monoclinic LuCsF4 [P2_1/c] | r2SCAN | magnetization M: 0.00 Bohr magnetons per atom